Task: estimate the r2SCAN, from the optical spectrum result for cubic Mo [No. 229].
Answer: plasma frequency of the conduction electrons 8.67 eV
In experiments on it, the plasma energy is 7.5 eV.

Q: What does r2SCAN+rVV10 give for an orthorhombic GdTiO3(100) slab?
A: The ionisation energy is 3.2 eV.

Task: estimate the HSE06 result for monoclinic Zn2Ge3O8 [No. 12].
Answer: calculated lowest direct bandgap 4.43 eV

Task: estimate the r2SCAN, with independent particles result for rhombohedral Ti3MnCo4 [No. 166].
Answer: extinction coefficient k of the film at 193 nm 2.16, film refractive index at 193 nm 0.78 and thickness for OD 3 at 193 nm 53 nm

Task: estimate the Boltzmann equation in the hybrid HSE06 result for triclinic Cu3MgV4O14 [No. 1] (temperature: 300) (remark: without scattering by spins).
Answer: orientationally averaged κph at room temperature from the BTE with HSE06 force constants 2.01 W/(m K), HSE06-BTE phonon thermal conductivity at room temperature, minimised over all directions 1.12 W/(m K) and anisotropy factor κ_lat(max)/κ_lat(min) at room temperature from the BTE with the HSE06 hybrid functional 2.25

Q: What does r2SCAN+rVV10 give for monoclinic NiRh2Se4 [No. 12]?
A: The maximum on-site magnetic moment is 0.99 μB, the μ_0M_s is 0.00 T, the spin polarization ratio at the Fermi energy (absolute value) is 0.00 % and the ferromagnetic stabilization energy relative to the lowest competing magnetic order is -39 meV per magnetic atom.

Q: What does HSE06+D3 give for trigonal In2Sb4S9 [No. 165]?
A: The magnetic moment per atom is 0.0 μB/atom.

Q: What does AMSET (on r2SCAN's bands) give for triclinic Hg3WO6 [No. 2]?
A: The electron mobility in the photodiode is 14.9 cm² V⁻¹ s⁻¹ and the hole drift mobility in the photodiode is 1.3 cm² V⁻¹ s⁻¹.

Q: What does r2SCAN give for tetragonal Ti3Pd2 [No. 139]?
A: The transport spin polarisation Pt (negative for minority spin) is 0.00 %, the smallest principal plasma frequency is 2.22 eV, the largest principal plasma frequency is 2.84 eV, the resistivity–mean free path product is 18.0 10⁻¹⁶ Ω m², the resistivity × electron MFP, best axis is 15.9 10⁻¹⁶ Ω m² and the resistivity–mean free path product along the least favorable axis is 24.3 10⁻¹⁶ Ω m².

Q: What does r2SCAN+U give for monoclinic LaMo2O6 [No. 4]?
A: The formation energy per atom is -2.5 eV per atom.

Task: estimate the r2SCAN result for a tetragonal Sc4CSb2(001) slab [No. 139].
Answer: γ_surf 0.6 J/m^2

Task: estimate the HSE06 result for monoclinic Na2ReBr6 [No. 14].
Answer: calculated band gap 2.7 eV

Task: estimate the r2SCAN result for a rhombohedral Y3AlO6(21-31) slab [No. 148].
Answer: γ_surf 1.3 J/m^2

Task: estimate the r2SCAN+U result for orthorhombic CoCrO4 [No. 63].
Answer: shear modulus 47 GPa and Young's modulus 117 GPa

Q: What does harmonic phonons in HSE06 (with PBEsol+U's Born charges) give for Ca2V3O8 [C2/m]?
A: The per-axis RMS thermal displacement of O atoms at 298 K from HSE06 is 0.082 angstrom and the O-projected mean phonon frequency ⟨ω⟩ from HSE06 is 448 cm⁻¹.

Q: What does r2SCAN give for orthorhombic BaZnOSe [No. 63]?
A: The magnetic moment per atom is 0.0 μB/atom.